Calculated properties

Compound & Space group & Case & Method & Remark & Enthalpy relative to the Pmn21 phase [meV per atom] \\
\hline
cadmium metasilicate (CdSiO₃) & R3̄ & at 2 GPa & DFT (PBEsol) & doubtful: it includes the strain energy of another functional's geometry & -178.3 \\